DFT results

KOs2O6 (Fd-3m) by HSE06 -> Os spin moment 1.06 Bohr magnetons
ScOs2 (P63/mmc) by revTPSS -> Os spin moment 0.00 Bohr magnetons
hexagonal Laves phase Os2La by HSE06 -> Os spin moment 0.20 Bohr magnetons